| Compound | Symmetry | Case | Functional | Result |
|---|---|---|---|---|
| tetragonal Ba<sub>4</sub>SbTe<sub>2</sub>I | I4/mmm, tetragonal | in the unit cell of Ba<sub>4</sub>SbTe<sub>2</sub>Br | hybrid DFT (HSE06) | avg. NN distance r<sub>NN</sub> 3.438 Å; mean I-site bond distance (CN = 6) 3.572 Å |
| tetragonal MoCu<sub>3</sub> | P4/mmm, tetragonal | in the unit cell of TaCu<sub>3</sub> | DFT (PBEsol) | avg. NN distance r<sub>NN</sub> 2.563 Å; mean Mo-site bond distance (CN = 12) 2.702 Å |
| hexagonal Ti<sub>3</sub>Si<sub>5</sub> | P-62m, hexagonal | in the unit cell of Sc<sub>3</sub>Si<sub>5</sub> | DFT (r2SCAN) | avg. NN distance r<sub>NN</sub> 2.546 Å; mean Ti-site bond distance (CN = 10) 2.874 Å |
| wurtzite BeS | P6<sub>3</sub>mc, hexagonal | under biaxial strain of +2% in the (0001) plane, other dimensions fixed | DFT (r2SCAN) | avg. NN distance r<sub>NN</sub> 2.129 Å; shortest Be nearest-neighbour distance 2.129 Å; maximum first-shell Be–neighbour separation r<sub>max</sub> 2.143 Å |